First-principles data

- InGa3Te10 in Cm: r2SCAN+D3(BJ) ΔH_mix relative to Ga2Te5 (Cmc21) and In2Te5 (Cmc21) 5.278 meV per atom
- InGaTe5 in Cmc21: rev-vdW-DF2 ΔH_mix relative to Ga2Te5 (Cmc21) and In2Te5 (Cmc21) 2.988 meV per atom